{"compound": "ferroelectric Pca2_1 Hf0.5Zr0.5O2(001) film sandwiched between Pt(111) electrodes under short-circuit conditions", "system": "8 cation planes thick, ordered alloy, fcc Pt strained to fit the film, abrupt single-domain model, polarization counted from cubic fluorite, polarized from bottom to top, with one O moved from the film's outermost layer into the electrode at the bottom interface, one per 53 Å², neutral cell, planes counted from the interface that the polarization points away from", "method": "r2SCAN+rVV10", "remark": "not checked against measurements; the electrode is strained by up to 5.7%; an electrode reconstructed", "band shift ΔE in cation layer 1 (defective minus pristine, Fermi levels aligned) [eV]": -0.33, "band shift ΔE in cation layer 2 (defective minus pristine, Fermi levels aligned) [eV]": -0.25, "band shift ΔE in cation layer 3 (defective minus pristine, Fermi levels aligned) [eV]": -0.20, "band shift ΔE in cation layer 4 (defective minus pristine, Fermi levels aligned) [eV]": -0.15, "band shift ΔE in cation layer 5 (defective minus pristine, Fermi levels aligned) [eV]": -0.11, "band shift ΔE in cation layer 6 (defective minus pristine, Fermi levels aligned) [eV]": -0.07}
{"compound": "ferroelectric Pca2_1 Hf0.5Zr0.5O2(001) film sandwiched between Ir(110) electrodes under short-circuit conditions", "system": "8 cation planes thick, ordered alloy, fcc Ir strained to fit the film, abrupt single-domain model, polarization counted from cubic fluorite, polarized from bottom to top, with one O moved from the film's outermost layer into the electrode at the bottom interface, one per 79 Å², neutral cell, planes counted from the interface that the polarization points away from", "method": "r2SCAN+rVV10", "remark": "not checked against measurements", "band shift ΔE in cation layer 1 (defective minus pristine, Fermi levels aligned) [eV]": 0.00, "band shift ΔE in cation layer 2 (defective minus pristine, Fermi levels aligned) [eV]": -0.06, "band shift ΔE in cation layer 3 (defective minus pristine, Fermi levels aligned) [eV]": -0.05, "band shift ΔE in cation layer 4 (defective minus pristine, Fermi levels aligned) [eV]": -0.04, "band shift ΔE in cation layer 5 (defective minus pristine, Fermi levels aligned) [eV]": -0.03, "band shift ΔE in cation layer 6 (defective minus pristine, Fermi levels aligned) [eV]": -0.02}
{"compound": "Pca2_1 Hf0.5Zr0.5O2(001) ferroelectric capacitor with RhAl(110) top and bottom electrodes in short circuit", "system": "8 cation planes thick, ordered alloy, CsCl-type RhAl strained to fit the film, abrupt single-domain model, polarization counted from cubic fluorite, polarized from bottom to top, with one O vacancy in the outermost layer at the top interface, one per 79 Å², neutral cell, planes counted from the interface that the polarization points away from", "method": "r2SCAN+rVV10", "remark": "not checked against measurements", "band shift ΔE in cation layer 1 (defective minus pristine, Fermi levels aligned) [eV]": -0.04, "band shift ΔE in cation layer 2 (defective minus pristine, Fermi levels aligned) [eV]": -0.06, "band shift ΔE in cation layer 3 (defective minus pristine, Fermi levels aligned) [eV]": -0.09, "band shift ΔE in cation layer 4 (defective minus pristine, Fermi levels aligned) [eV]": -0.11, "band shift ΔE in cation layer 5 (defective minus pristine, Fermi levels aligned) [eV]": -0.14, "band shift ΔE in cation layer 6 (defective minus pristine, Fermi levels aligned) [eV]": -0.18}
{"compound": "a shorted capacitor of polar (Pca21) ZrO2 (111) between Ru(0001) electrodes", "system": "6 cation planes thick, hcp Ru strained to fit the film, abrupt single-domain model, polarization counted from cubic fluorite, polarized from bottom to top, with one O vacancy in the outermost layer at the top interface, one per 46 Å², neutral cell, planes counted from the interface that the polarization points away from", "method": "r2SCAN+rVV10", "remark": "not checked against measurements", "band shift ΔE in cation layer 1 (defective minus pristine, Fermi levels aligned) [eV]": -0.03, "band shift ΔE in cation layer 2 (defective minus pristine, Fermi levels aligned) [eV]": -0.06, "band shift ΔE in cation layer 3 (defective minus pristine, Fermi levels aligned) [eV]": -0.10, "band shift ΔE in cation layer 4 (defective minus pristine, Fermi levels aligned) [eV]": -0.12, "band shift ΔE in cation layer 5 (defective minus pristine, Fermi levels aligned) [eV]": -0.13, "band shift ΔE in cation layer 6 (defective minus pristine, Fermi levels aligned) [eV]": -0.02}
{"compound": "ferroelectric Pca2_1 Hf0.5Zr0.5O2(111) film sandwiched between Ru(0001) electrodes under short-circuit conditions", "system": "6 cation planes thick, ordered alloy, hcp Ru strained to fit the film, abrupt single-domain model, polarization counted from cubic fluorite, polarized from bottom to top, with one O vacancy just above cation plane 4 from the bottom (by its place in the cubic fluorite), on a site that is fourfold in the bulk, one per 45 Å², neutral cell, planes counted from the interface that the polarization points away from", "method": "r2SCAN+rVV10", "remark": "not checked against measurements", "band shift ΔE in cation layer 1 (defective minus pristine, Fermi levels aligned) [eV]": -0.02, "band shift ΔE in cation layer 2 (defective minus pristine, Fermi levels aligned) [eV]": -0.06, "band shift ΔE in cation layer 3 (defective minus pristine, Fermi levels aligned) [eV]": -0.12, "band shift ΔE in cation layer 4 (defective minus pristine, Fermi levels aligned) [eV]": 0.10, "band shift ΔE in cation layer 5 (defective minus pristine, Fermi levels aligned) [eV]": -0.06, "band shift ΔE in cation layer 6 (defective minus pristine, Fermi levels aligned) [eV]": -0.02}